First-principles data

Compound; Symmetry; Case; Functional; Remark; Result
Zn segregated at the Σ9 (221)[1-10] symmetric tilt grain boundary in fcc Cu; -; one solute atom per 0.77 nm²; DFT-r2SCAN; this method missed its lab check; segregation energy from a substitutional site in bulk Cu (negative if bound) (most stable site) -0.05 eV
β-Si3N4(0001) with OH and NH coverages of 6.0 and 6.0 nm⁻²; -; etch step (*N)2(*NH)Si(OH) + HCl(g) → (*N)2SiCl(OH)···*NH2 (HCl adding across the Si-N back bond (to *NH)), 1.50 nm² cell; HSE06-D3(BJ)//r2SCAN+rVV10; "one edge is a state of the slab's back; the surface is metastable, as it has a lower form"; "calculated gap of the thin slab with its surface states (before the step) 5.02 eV; highest occupied level of the slab (before the step, relative to vacuum) -7.26 eV; lowest unoccupied level of the slab (before the step, relative to vacuum) -2.24 eV"
gas-phase dissociative electron attachment e⁻ + Si(nPr)Cl3 → Si(nPr)Cl2⁻ + Cl; -; -; CCSD(T)//ωB97X-D3(BJ); not checked against measurements; thermochemical threshold energy at 0 K 2.56 eV
dissociation of adsorbed cyclo[CH2CH2CH2CH2CHCH] into cyclo[CH2CH2CH2CHCHCH]* and H* on Ru(10-15); -; -; harmonic transition-state theory on optB88-vdW//rev-vdW-DF2; the same calculation in rev-vdW-DF2 missed its lab check on barriers; "log10 of the forward rate constant in s⁻¹ (200 °C) 12.9; log10 of the forward rate constant in s⁻¹ (300 °C) 12.9; log10 of the forward rate constant in s⁻¹ (400 °C) 13.0; log10 of the backward rate constant in s⁻¹ (300 °C, per site at unit coverages) 6.7; log10 of the reaction probability per collision from the gas (300 °C) 0.0"
alpha-quartz silica; -; complex formed by a magnesium dopant on a silicon site and a magnesium dopant on a silicon site, charge -2; DFT-r2SCAN; -; "Bader charge of Si (one atom 3.9 Å from the defect's centre) 3.21 e; Bader charge of Si (one atom 4.7 Å from the defect's centre) 3.20 e"
lutetium monosilicide; #63; Si lattice sites left vacant at random, 6.2 per 100 lattice sites, or 12% of the Si sites; DFT-PBEsol; -; "density 8.52 g/cm³; volume change from the perfect crystal with as many sites (uncertain by 0.5 points or more) -0.8 %"
amorphous InGaZnO4 (a-InGaZnO4); -; "In atom (neighbours O at 2.10, 2.10, 2.12, 2.15 and 2.18 Å; nearest metal In at 3.19 Å; 4.06 Å from the defect) at interstitial H (charge 0; as H on metal; nearest metals Zn at 2.0 Å, Ga at 2.5 Å, Zn at 2.6 Å, Ga at 2.8 Å and Ga at 3.2 Å)"; LAK on r2SCAN geometries; "a learned potential made the glass; the structure isn't a minimum in HSE06; the isotropic part lacks core polarization; this form is never the stable one in HSE06"; "isotropic ¹¹⁵In hyperfine coupling 38.4 MHz; principal ¹¹⁵In hyperfine value (smallest in size) 31.5 MHz; principal ¹¹⁵In hyperfine value (middle in size) 31.9 MHz; principal ¹¹⁵In hyperfine value (largest in size) 51.8 MHz"
adsorbed HfCl4 on Hf/N-terminated HfN(100); -; -; r2SCAN+rVV10//rev-vdW-DF2; "the same calculation in rev-vdW-DF2 missed its lab check on binding energies; the program warned about an electronic state"; "harmonic free energy of adsorption at 10 Pa (200 °C) -3.55 eV; harmonic free energy of adsorption at 10 Pa (300 °C) -3.27 eV; harmonic free energy of adsorption at 10 Pa (400 °C) -2.99 eV"
gas-phase reaction TaF4(NEt2) → TaF3(NEt2) + F; -; -; CCSD(T)//PBE0-D3(BJ); -; bond dissociation enthalpy at 298 K 591.4 kJ/mol
Cl in place of one Co atom 0.2 Å below the Al/Co-terminated CoAl(110) surface; -; Cl relaxes off the site; rev-vdW-DF2; -; "height of Cl above the clean surface's top atoms 1.57 Å; displacement of Cl from the lattice site 2.30 Å; distance from Cl to the nearest Co 2.29 Å; distance from Cl to the nearest Al 2.34 Å; Bader charge of Cl -0.73 e; largest displacement of a host atom 0.12 Å"
substitutional Ta on the Ni site 3.8 Å below the Ni-terminated δ-Ni2Si(100) surface; -; axes b < a < c; rev-vdW-DF2; "this method missed its lab check on pure metals; the clean slab may be magnetic; a whole plane shifted sideways, so it may depend on the slab's size"; substitution energy (Ta taken from solid Ta, Ni returned to ferromagnetic solid Ni) 1.40 eV
RuAl; Pm-3m; free-standing 0.82 nm diameter [100] nanowire, 12 atoms per repeat, as Al6Ru6, 300 K, current along the wire; DFT-r2SCAN; "not checked against measurements; magnetic here, unlike the bulk, perhaps spuriously; functionals differ widely on its moments"; "ballistic conductance 5.51 G₀; ballistic conductance per cross-sectional area 0.800 ×10¹⁵ S/m²; ratio to the bulk's ballistic conductance per area 0.632; ratio to the bulk's conductivity (at the same constant relaxation time) 0.609; share of the ballistic conductance in the majority spin channel 55 %"
Ru adatom on free-standing 1H-MoS2 monolayer with a θ = 21.8° 5-7 tilt GB featuring Mo-Mo bonds; -; -; RPBE on r2SCAN+rVV10 geometries; "not checked against measurements; assumes that the spin changes freely; leaving the opening costs more"; barrier to pass through the sheet from where it lands 1.17 eV
a-Al2O3 (7.2 OH/nm²); -; "reaction Mo(CO)6 → Mo(CO)5* + CO at a full inhibitor layer of ethanethiol (bound by EtSH + OH* → C2H5S* + H2O; 4.5 per nm²), 1.11 nm² cell, gas at 10 Pa"; transition-state theory on optB88-vdW//r2SCAN+rVV10; "not checked against measurements; from a constrained structure, not a true saddle; one patch of a glass that a learned potential made; the slab has a lower form; with estimated vibrations"; "log10 of the net rate per site in s⁻¹, ignoring competing reactions (150 °C) -26.2; log10 of the net rate per site in s⁻¹, ignoring competing reactions (250 °C) -21.1; log10 of the net rate per site in s⁻¹, ignoring competing reactions (350 °C) -17.7"
BN; F-43m; Ti on B's site, charge +1; DFT-r2SCAN; -; on-site force constant of Ti (in any direction) 40.2 eV/Å²
aqueous reaction of the singlet octahedral complex [HfCl(OH)4(H2O)]⁻ to give the singlet trigonal-bipyramidal complex [HfCl(OH)4]⁻; -; balanced by liquid water; ωB97M-V/SMD//B3LYP-D4 with no outer waters; not checked against measurements; standard Gibbs energy change at 25 °C 9.7 kJ/mol
gaseous Ta(NtBu)F; -; name: (tert-butylimido)fluorotantalum; ωB97M-V//ωB97X-D3(BJ); "not checked against measurements; spin-contaminated"; "vertical ionization energy 7.34 eV; adiabatic ionization energy 7.19 eV; vertical electron affinity 1.01 eV; adiabatic electron affinity 1.35 eV; anion vertical detachment energy 1.79 eV"
gaseous SF4Cl; -; name: chlorotetrafluorosulfur; ωB97M-V//ωB97X-D3(BJ); -; "Cl 3p share of the orbital emptied by vertical ionization 34 %; F 2p share of the orbital emptied by vertical ionization 27 %; S 3s share of the orbital emptied by vertical ionization 18 %; S 3p share of the orbital emptied by vertical ionization 17 %; root-mean-square radius of the orbital emptied by vertical ionization 1.7 Å"
amorphous In-Ga-Zn-O (In:Ga:Zn = 3:1:2); -; "In atom (neighbours O at 2.04, 2.09, 2.11, 2.17 and 2.23 Å; nearest metal Zn at 2.98 Å), defect-free, quenched sample 7"; HSE06 ΔSCF on r2SCAN geometries; "not checked against measurements; a learned potential made the glass"; core-level In 3d binding-energy shift (relative to its element's mean in the defect-free film) 0.06 eV
neutral Si atom interacting with a neutral Tl atom in vacuum; -; lowest electronic state found, relative to the separate atoms; scalar-relativistic Hartree-Fock; not checked against measurements; "interaction energy (0.6 Å apart) 935.0 eV; interaction energy (0.7 Å apart) 565.1 eV; interaction energy (0.8 Å apart) 352.6 eV; interaction energy (0.9 Å apart) 220.9 eV"
HCN(a) → CH(a) + N(a) on the Al-terminated (001) face of θ-CuAl2; -; -; optB88-vdW//rev-vdW-DF2; the same calculation in rev-vdW-DF2 missed its lab check; energy of the transition state relative to the gas-phase reactant -0.90 eV
amorphous In-Ga oxide (In:Ga = 1:5); -; "Ga atom (bonded to 4 O; to 5 O without the defect; 2.16 Å from the defect) at an O vacancy (charge +2; the missing O was bonded to 3 Ga; nearest metals Ga at 2.0 Å, Ga at 2.2 Å, Ga at 2.3 Å, Ga at 3.2 Å and Ga at 3.9 Å)"; HSE06 on r2SCAN geometries; "such values missed their lab check; a learned potential made the glass"; quadrupole coupling C_Q of ⁷¹Ga -8.8 MHz
decomposition of adsorbed CH3OH to adsorbed CH3 and adsorbed OH on N/Ti-terminated TiN(100); -; -; r2SCAN+rVV10//rev-vdW-DF2; not checked against measurements; reaction energy (each species adsorbed separately) -1.07 eV
exchange reaction TiI4(g) + Si2H6(g) → TiHI3(g) + SiH3SiH2I(g); -; -; ωB97M-V//ωB97X-D3(BJ); not checked against measurements; activation enthalpy at 298 K (from separated reactants, singlet path) 104.2 kJ/mol